Calculated properties

At the PBEsol level, orthorhombic iridium aluminum silicide (Ir6Al5Si) (space group Cmmm) shows an electronic DOS in a window of about ±0.4 eV centered on the Fermi energy of 0.473 states/eV per atom. At the PBEsol+SOC level, monoclinic intermetallic MnNi10 (space group C2/m) shows an electronic DOS in a window of about ±0.4 eV centered on the Fermi energy of 1.446 states/eV per atom, a largest local magnetic moment (spin contribution) of 3.024 Bohr magnetons and a magnitude of the largest atomic orbital magnetic moment of 0.048 Bohr magnetons. According to r2SCAN, monoclinic rhodium manganese nickel selenide (RhMnNi2Se8) (space group C2/m) (P = 1 GPa) (remark: not the ground state) has an electronic DOS in a window of about ±0.4 eV centered on the Fermi energy of 0.355 states/eV per atom, a DOS spin polarization near E_F of 7.35 % and a largest local magnetic moment (spin contribution) of 3.293 Bohr magnetons. At the HSEsol level, monoclinic Ni5S5O3 (space group Cm) shows an electronic DOS in a window of about ±0.4 eV centered on the Fermi energy of 0.230 states/eV per atom. At the r2SCAN level, Mn3Cr5Fe3Si5 (space group R3m) (-1.5% biaxial strain in the (0001) plane) (remark: doubtful: the cells may be in different spin or electronic states, so their differences needn't come from the stated change) shows an electronic DOS in a window of about ±0.4 eV centered on the Fermi energy of 0.418 states/eV per atom. According to r2SCAN, Al3B4Sb5As2 (space group Imm2) has an electronic DOS in a window of about ±0.4 eV centered on the Fermi energy of 0.057 states/eV per atom. At the r2SCAN level, cubic intermetallic Y4Ir7Pb6 (space group Im-3m) (+1% strain along the [001] axis, no transverse cell relaxation) shows an electronic DOS in a window of about ±0.4 eV centered on the Fermi energy of 0.382 states/eV per atom, an energy difference ΔE with respect to the unstrained lattice of 1.550 meV per atom and a σ_uniaxial (tensile > 0) of 2.326 GPa. According to r2SCAN, orthorhombic vanadium cobalt germanide (VCoGe) (space group Pnma) ((001)-plane biaxial strain: -2.4%) (remark: doubtful: the average over energy may be far from the value at the Fermi level itself, and can even change the other way) has an electronic DOS in a window of about ±0.4 eV centered on the Fermi energy of 0.770 states/eV per atom.